Simulation summary

With DFT (r2SCAN), we obtain for tin at the manganese position (Sn_{Mn}) in L21 MnCo2Al (substituted fraction x = 1/8) a substitution energy of 1.24 eV.

Calculations on Pb substituting for Al (site 1 of 3) in Hf2CoAl8 (Cmmm) (1 in 24) with DFT-PBEsol yield a substitution energy of 1.81 eV.

With optB88-vdW, we obtain for La substituting for Y in Y2RuAgC (P4/mmm) (1 in 12) (remark: doubtful: it includes the strain energy of another functional's geometry) a substitution energy of 0.61 eV.

Calculations on Fe substituting for Rh in Rh3Pt (Pm-3m) (1 in 24) with DFT-PBEsol yield a substitution energy of -0.27 eV.

With DFT (r2SCAN), we obtain for lithium at the aluminum position (Li_{Al}) in chalcopyrite AgAlSe2 (substituted fraction x = 1/8) a substitution energy of 1.82 eV.

With DFT (r2SCAN), we obtain for bromine at the carbon position (Br_{C}) in wurtzite SiC (substituted fraction x = 1/36) a substitution energy of 8.88 eV.

With PBEsol+SOC, we obtain for Sr substituting for Ba in Ba2UZnO6 (Fm-3m) (1 in 8) a substitution energy of 0.31 eV.

Calculations on Ru substituting for Rh in Y2Ir3Rh (R-3m) (1 in 4) with hybrid DFT (HSE06) (remark: doubtful: it includes the strain energy of another functional's geometry) yield a substitution energy of 0.79 eV.

With hybrid DFT (HSE06), we obtain for bismuth at the arsenic position (Bi_{As}) in La4Ge2As (I-42d, #122) (substituted fraction x = 1/4) a substitution energy of 1.05 eV.

Calculations on copper at the gold position (Cu_{Au}) in SrMgAu2Ge2 (C2/m, #12) (substituted fraction x = 1/8) with PET-MAD-S 1.6 (machine-learned potential) yield a substitution energy of 0.50 eV.

Calculations on phosphorus at the oxygen position (P_{O}) (site 1 of 3) in YIrO5 (C2/c, #15) (substituted fraction x = 1/20) with DFT-PBEsol (remark: doubtful) yield a substitution energy of 1.38 eV.

With BEEF-vdW, we obtain for fluorine at the oxygen position (F_{O}) in Y3O (R-3c, #167) (substituted fraction x = 1/8) a substitution energy of 0.80 eV.

Calculations on tin at the aluminum position (Sn_{Al}) in Nb2WAlC2 (P63mc, #186) (substituted fraction x = 1/8) with DFT-PBEsol yield a substitution energy of 0.69 eV.

With MACE-MPA-0 (machine-learned potential), we obtain for indium at the magnesium position (In_{Mg}) in ordered Mg0.5Hg0.5O (R-3m, #166) (substituted fraction x = 1/13) a substitution energy of 1.63 eV.

With r²SCAN+rVV10, we obtain for Ge substituting for Al (next to 12 Al) in AuAl7 (Fm-3m) (1 in 56) a substitution energy of 0.48 eV.

With MACE-MPA-0 (machine-learned potential), we obtain for silicon at the arsenic position (Si_{As}) in In4NP2As (Pm, #6) (substituted fraction x = 1/4) a substitution energy of 1.30 eV.

Calculations on platinum at the iron position (Pt_{Fe}) in BaFe2Al9 (P6/mmm, #191) (substituted fraction x = 1/4) with MACE-MPA-0 (machine-learned potential) yield a substitution energy of -1.47 eV.

Calculations on Ag substituting for Pt in NbPtSi (Pnma) (1 in 8) with hybrid DFT (HSE06) (remark: doubtful: it includes the strain energy of another functional's geometry) yield a substitution energy of 2.49 eV.

Calculations on indium at the tin position (In_{Sn}) in SnSb4Se7 (P21/m, #11) (substituted fraction x = 1/4) with optB88-vdW (remark: doubtful: it includes the strain energy of another functional's geometry) yield a substitution energy of 0.49 eV.

Calculations on Si substituting for C in SnC2O4 (C2/c) (1 in 12) with r²SCAN+rVV10 (remark: doubtful) yield a substitution energy of -1.58 eV.

With BEEF-vdW, we obtain for copper at the iridium position (Cu_{Ir}) (next to 12 Ir) in Ir3Rh (P4/mmm, #123) (substituted fraction x = 1/24) (remark: doubtful: it includes the strain energy of another functional's geometry) a substitution energy of 0.47 eV.

Calculations on rhodium at the titanium position (Rh_{Ti}) in 1T-TiS2 (P-3m1, #164) (substituted fraction x = 1/9) with optB86b-vdW (remark: doubtful: it includes the strain energy of another functional's geometry) yield a substitution energy of 3.13 eV.

With MACE-MPA-0 (machine-learned potential), we obtain for indium at the zinc position (In_{Zn}) (site 1 of 3) in ordered Cd0.625Zn0.375Se0.75Te0.25 (R3m, #160) (substituted fraction x = 1/9) a substitution energy of 0.52 eV.

With hybrid DFT (HSE06), we obtain for silicon at the gallium position (Si_{Ga}) (site 3 of 4) in Ga4Al3N5P2 (Cm, #8) (substituted fraction x = 1/8) a substitution energy of 0.29 eV.